DFT results

[ωB97M-V//r²SCAN+rVV10] amorphous SiO2 with 4.1 OH per nm², reaction [C2H3O2]* + Ta(NMe2)5 → NMe2* + [C2H3O2]Ta(NMe2)4 (Ta(NMe2)5 = pentakis(dimethylamido)tantalum) at a full inhibitor layer of acetic acid (bound by AcOH + OH* → C2H3O2* + H2O; 3.4 per nm²), 1.45 nm² cell (remark: not checked against measurements; from a constrained structure, not a true saddle; one patch of a glass that a learned potential made; the slab has a lower form): transition-state energy relative to the separated reactants = 1.05 eV, activation barrier from the adsorbed state = 1.95 eV